Q: What does HSE06 ΔSCF give for a Hf atom (bonded to 6 O at 1.94 to 2.58 Å; 2.3 Å from the defect's centre; 1.0 Å into the monoclinic HfO2 from the interface) at an O vacancy (charge 0; 2.6 Å into the monoclinic HfO2 from the interface) in a stack of m-phase HfO2(001) on an amorphous SiO2 layer (remark: atoms' shifts narrowly missed their lab check; one small model of the interface; the frozen core made Hf's shifts 21% too large in test molecules)?
A: The ΔBE (Hf 4f, same atom, with defect minus without) is -0.45 eV.